Computed values

compound; space group; method; result
Mn4Pt15Zn; P4/mmm, No. 123; r²SCAN; "plasma frequency 5.03 eV; rms Fermi velocity 4.42 ×10⁵ m/s; resistivity times mean free path 9.47 ×10⁻¹⁶ Ω m²; lowest plasma frequency 4.71 eV; highest plasma frequency 5.19 eV; resistivity times mean free path along best axis 8.82 ×10⁻¹⁶ Ω m²"
Al4HfY; F-43m, No. 216; r²SCAN; "plasma frequency 3.10 eV; rms Fermi velocity 5.10 ×10⁵ m/s; resistivity times mean free path 26.3 ×10⁻¹⁶ Ω m²"
Al3MgNi; Pnma, No. 62; r²SCAN; "plasma frequency 4.20 eV; rms Fermi velocity 6.26 ×10⁵ m/s; resistivity times mean free path 18.8 ×10⁻¹⁶ Ω m²; lowest plasma frequency 3.28 eV; highest plasma frequency 5.46 eV; resistivity times mean free path along best axis 11.9 ×10⁻¹⁶ Ω m²"
Na4LiCe3S8; R-3m; r²SCAN; "plasma frequency 0.15 eV; rms Fermi velocity 0.13 ×10⁵ m/s; resistivity times mean free path 316 ×10⁻¹⁶ Ω m²; lowest plasma frequency 0.02 eV; highest plasma frequency 0.19 eV; resistivity times mean free path along best axis 213 ×10⁻¹⁶ Ω m²"